5-layer stack of WSe2 in AbA CaC AbA BcB CbC stacking, bottom-up stacking notation, uppercase anions
functional: HSE06 on r²SCAN+rVV10 geometries
remark: not checked against measurements
conduction band minimum relative to the vacuum above (at 0.53 of the way from Γ to K): -3.646 eV
share of the conduction band minimum on layer 1 from the bottom: 12 %
share of the conduction band minimum on layer 2 from the bottom: 36 %
share of the conduction band minimum on layer 3 from the bottom: 30 %
share of the conduction band minimum on layer 4 from the bottom: 16 %
share of the conduction band minimum on layer 5 from the bottom: 6 %